First-principles data

* CdMg5O6 in C2/m: r2SCAN+rVV10 shear modulus 111 GPa, Young's modulus 272 GPa
* Cs2O4Ru in Pnma: r2SCAN+rVV10 shear modulus 12 GPa, Young's modulus 32 GPa